Computed values

compound, space group, system, method, result, expt.
tetragonal Cd₂Zr, "I4/mmm, no. 139", -, GGA-PBEsol, G-modulus 38 GPa; modulus of elasticity in tension 99 GPa, -
orthorhombic AlGaMgO₄, "Imma, no. 74", -, r²SCAN, ΔEf -2.82 eV/atom, -
orthorhombic AlCsTe₄Zn₂, "Ama2, no. 40", -, HSEsol, volume per atom 34.9 Å3/atom, -
orthorhombic OsRe₈Ru, "Amm2, no. 38", -, r²SCAN, compression modulus 390 GPa, -
InGaS2, R3m, "bands: hse06, direction: fastest, kelvin: 300, field: 100, length: 50", ensemble Monte Carlo (on r²SCAN's valleys corrected by HSE06), average electron velocity over the first 50 nm at 100 kV/cm 1.44 10⁷ cm/s; Monte Carlo electron mobility along the field 370 cm² V⁻¹ s⁻¹, -
trigonal CaF₆Ni₂, "P3̄1m, no. 162", -, HSE, ω_max(Γ) in HSE06 without LO-TO splitting 464 cm^-1; integrated molar absorption coefficient of the strongest IR line at the HSE06 level 1123 km/mol per formula unit; volume-normalised total infrared band strength at the HSE06 level 17.63 km/mol per Å³; fraction of the total IR intensity in the strongest line (HSE06) 55 %; HSE06 frequency of the most intense IR mode 361 cm^-1, -
tetragonal CuGaS₄Zn₂, "I4̄, no. 82", temperature: 300, "Boltzmann equation in PET-MAD, on a structure that the potential relaxed and DFT didn't", "average κL at 300 K (MLIP, BTE) 10.73 W/mK; MLIP-BTE lattice thermal conductivity κL in the best-conducting direction at 300 K 10.96 W/mK; lattice thermal conductivity along the least conductive direction at 300 K (BTE, machine-learned potential) 10.28 W/mK; κL,max/κL,min at 300 K (MLIP, BTE) 1.07; MLIP-BTE average κ_lat at 300 K with no isotope scattering 10.88 W/mK; mean ratio of phonon linewidth to phonon frequency at 300 K from the Boltzmann equation with MLIP force constants 2.34 %", -
NaAlSi6O(CN2)4N6, P21, -, PBE0, ΔEf -0.83 eV/atom, -
LiMgAs, I-4m2, -, r²SCAN, mass per unit volume 3.02 g/cc; cohesive energy (E_coh) 2.92 eV/atom, -
orthorhombic Ba₃OSn, "Imma, no. 74", -, r²SCAN, ΔEf -1.62 eV/atom, -
La3Ni2TaO9, P21/c, -, r²SCAN+U, largest local moment 1.67 Bohr magnetons; saturation magnetic polarisation Js 0.00 T; energy advantage of parallel spin alignment over the best alternative arrangement -59 meV per magnetic atom, -
rhombohedral CHf₂Hg, "R3̄m, no. 166", -, r²SCAN, net magnetization 0.00 μ_B/atom, -
cubic CuS₄Sn₂, "Fd3̄m, no. 227", -, r²SCAN+rVV10, volume per atom 20.9 Å3/atom, -
hexagonal B₄Os₅Pt, "P6̄m2, no. 187", -, r²SCAN, mass per unit volume 17.59 g/cc; formation energy with respect to competing phases 66 meV atom⁻¹; cohesive energy (E_coh) 7.27 eV/atom; density of states at the Fermi level 0.35 per eV per atom, -
tetragonal Mg₅Sb₄Zr₂, "P4̄m2, no. 115", -, GGA-PBEsol, volume per atom 24.1 Å3/atom, -
cubic H₆K₂RuSn, "Fm3̄m, no. 225", -, r²SCAN, volume per atom 12.6 Å3/atom, -
orthorhombic TiZr, "Amm2, no. 38", -, r²SCAN, "root-mean-square band velocity at EF 2.27 10⁵ m/s; a-axis plasma frequency 2.47 eV; ħω_p,b 2.08 eV; c-axis plasma energy ħω_p 2.38 eV", -
rhombohedral Be₂C₄Ti₃, "R3̄m, no. 166", -, r²SCAN, net magnetization 0.00 μ_B/atom, -
Ti2Nb3W5Si8N22, P-6m2, -, r²SCAN, mass per unit volume 7.28 g/cc; formation energy with respect to competing phases 30 meV atom⁻¹; density of states at the Fermi level 0.15 per eV per atom, -
monoclinic Al₂As₂Ga₁₀Se₁₃Zn, "Cm, no. 8", -, r²SCAN+rVV10, compression modulus 39 GPa, -
trigonal CeHf₂O₆, "P3̄1m, no. 162", -, r²SCAN, theoretical Eg 1.86 eV, -
rhombohedral CaPb₂SnTe₄, "R3̄m, no. 166", -, HSE, volume per atom 33.6 Å3/atom, -
Ti2InC, R-3m, spin-orbit: if heavy, r²SCAN, "ρel-ph (T = 300 K, lowest-resistivity direction) 10.52 micro-ohm cm; ratio of the resistivity along the least conductive direction to that along the most conductive 3.73; electrical resistivity due to phonon scattering at 77 K in the Ziman approximation, using r2SCAN with any correction for spin-orbit interaction 1.27 micro-ohm cm; phonon-limited TCR at 300 K (r2SCAN, including any SOC correction) 0.429 % per K; τ_Drude (300 K, r2SCAN, SOC-corrected where applicable) 25.9 fs; ħω_p (r2SCAN, incl. any SOC correction) 3.68 eV", -
triclinic Mg₂O₆TaTi, "P1, no. 1", -, r²SCAN+U, ΔEf -3.15 eV/atom, -
hexagonal perovskite Ba₅O₁₅Ta₄, -, -, r²SCANh, theoretical Eg 4.45 eV, "optical gap 3.97 eV (hexagonal layered perovskite, powder, 298 K, UV-vis diffuse reflectance)"
rhombohedral Mg₂O₆SnZr, "R3, no. 146", -, r²SCAN, G-modulus 79 GPa; modulus of elasticity in tension 203 GPa, -
orthorhombic CoNi₂Si₆, "Immm, no. 71", -, GGA-PBEsol, ρ(300 K) for 8 nm × 8 nm wire 25.8 micro-ohm cm, -
rhombohedral Al₃GaN₄, "R3m, no. 160", "temperature: 300, grain: 20", r²SCAN, phonon thermal conductivity along the c axis at 300 K from r2SCAN Boltzmann transport calculations 75.39 W/mK, -
YZr2B6, P6/mmm, -, r²SCAN, G-modulus 216 GPa; modulus of elasticity in tension 485 GPa, -
monoclinic BaF₂O₃W, "Pm, no. 6", -, r²SCAN, compression modulus 45 GPa, -
monoclinic As₅BSi₃, "C2/m, no. 12", -, HSE, theoretical minimum direct energy gap 1.03 eV, -
monoclinic Ga₁₇InN₄₂Na₈, "Pm, no. 6", -, "r²SCAN, on the structure from r²SCAN", electronic contribution to the dielectric constant (r2SCAN) 3.89, -